Calculated properties

Na$_3$Fe$_2$O$_6$ [No. 5] by r2SCAN+U shifted to the HSE06 gap -> refractive index at long wavelengths 2.42, electronic permittivity 5.87, refractive index at 589 nm 2.78, birefringence at long wavelengths 0.507, birefringence at 589 nm 1.042, onset of direct absorption at 1 per μm 1.88 eV
KAgTcCl$_6$ [No. 163] by r2SCAN+rVV10 shifted to the HSE06 gap -> refractive index at long wavelengths 1.91, electronic permittivity 3.65, refractive index at 589 nm 2.03, birefringence at long wavelengths 0.082, birefringence at 589 nm 0.153, onset of direct absorption at 1 per μm 2.63 eV
CaScMo2O8 [I-4] by r2SCAN+U shifted to the HSE06 gap -> refractive index at long wavelengths 2.31, electronic permittivity 5.32, refractive index at 589 nm 2.13, birefringence at long wavelengths 0.100, birefringence at 589 nm 0.327, onset of direct absorption at 1 per μm 1.87 eV
Cd$_4$SF$_6$ [No. 137] by r2SCAN shifted to the HSE06 gap -> refractive index at long wavelengths 1.77, electronic permittivity 3.12, refractive index at 589 nm 1.80, birefringence at long wavelengths 0.021, birefringence at 589 nm 0.026, Abbe number 26
CoBrF [No. 12] by r2SCAN+U+rVV10 shifted to the HSE06 gap -> refractive index at long wavelengths 1.85, electronic permittivity 3.44, refractive index at 589 nm 1.89, birefringence at long wavelengths 0.026, birefringence at 589 nm 0.029, Abbe number 30
Fr2NaTlCl6 [Fm-3m] by r2SCAN+rVV10 shifted to the HSE06 gap -> refractive index at long wavelengths 1.79, electronic permittivity 3.21, refractive index at 589 nm 1.84, Abbe number 22, onset of direct absorption at 1 per μm 3.38 eV, calculated onset above band gap 0.23 eV
Ba5Bi4 [Cmce] by r2SCAN+rVV10 shifted to the HSE06 gap -> refractive index at long wavelengths 3.37, electronic permittivity 11.4, refractive index at 589 nm 3.75, birefringence at long wavelengths 0.019, birefringence at 589 nm 0.162, onset of direct absorption at 1 per μm 0.87 eV
Rb$_4$CdV$_5$O$_{15}$Cl [No. 75] by r2SCAN shifted to the HSE06 gap -> refractive index at long wavelengths 1.86, electronic permittivity 3.47, refractive index at 589 nm 1.92, birefringence at long wavelengths 0.015, birefringence at 589 nm 0.003, Abbe number 20
NaErS$_2$ [No. 166] by r2SCAN shifted to the HSE06 gap -> refractive index at long wavelengths 2.20, electronic permittivity 4.83, refractive index at 589 nm 2.29, birefringence at long wavelengths 0.109, birefringence at 589 nm 0.134, Abbe number 17
Li$_4$GeSiO$_6$ [No. 5] by r2SCAN shifted to the HSE06 gap -> refractive index at long wavelengths 1.73, electronic permittivity 3.00, refractive index at 589 nm 1.75, birefringence at long wavelengths 0.037, birefringence at 589 nm 0.039, Abbe number 76
AuF2 [Cmce] by r2SCAN+rVV10 shifted to the HSE06 gap -> refractive index at long wavelengths 2.32, electronic permittivity 5.37, refractive index at 589 nm 2.90, birefringence at long wavelengths 0.918, birefringence at 589 nm 1.697, onset of direct absorption at 1 per μm 2.50 eV
CsLi$_2$ErI$_6$ [No. 148] by r2SCAN+rVV10 shifted to the HSE06 gap -> refractive index at long wavelengths 1.85, electronic permittivity 3.42, refractive index at 589 nm 1.90, birefringence at long wavelengths 0.014, birefringence at 589 nm 0.019, Abbe number 22
TlInGa2Cl8 [P-3] by r2SCAN+rVV10 shifted to the HSE06 gap -> refractive index at long wavelengths 1.82, electronic permittivity 3.30, refractive index at 589 nm 1.86, birefringence at long wavelengths 0.032, birefringence at 589 nm 0.036, Abbe number 26
BaCaCdCl6 [P-31c] by r2SCAN+rVV10 shifted to the HSE06 gap -> refractive index at long wavelengths 1.69, electronic permittivity 2.87, refractive index at 589 nm 1.72, birefringence at long wavelengths 0.009, birefringence at 589 nm 0.010, Abbe number 42
MgV$_5$O$_{10}$ [No. 1] by r2SCAN+U shifted to the HSE06 gap -> refractive index at long wavelengths 2.69, electronic permittivity 7.23, refractive index at 589 nm 2.25, birefringence at long wavelengths 0.785, birefringence at 589 nm 0.692, onset of direct absorption at 1 per μm 1.48 eV
BaHoCuTe$_3$ [No. 63] by r2SCAN+rVV10 shifted to the HSE06 gap -> refractive index at long wavelengths 2.84, electronic permittivity 8.06, refractive index at 589 nm 3.25, birefringence at long wavelengths 0.094, birefringence at 589 nm 0.094, onset of direct absorption at 1 per μm 1.89 eV